Computed values

Compound; Symmetry; Case; Method; Remark; Result
InSc5Y2N8; C2/m; neutral vacancy on the scandium sublattice (VSc) (site 3 of 3), 32-site supercell; optB88-vdW; doubtful: the moment doesn't fit the electron count, so bands are partly filled on this k-mesh; "net spin moment of the cell 1.7 μB; largest spin moment on one atom 0.453 μB"
Ni3Pt2Fe2; I4/mmm; lead-for-platinum substitution (PbPt), substituted fraction x = 1/10; r²SCAN-L; -; "density of states within about 0.4 eV of the Fermi level 1.063 states/eV per atom; spin polarisation near the Fermi level -58.42 %; net spin moment of the cell 40.12 μB; largest spin moment on one atom 2.885 μB"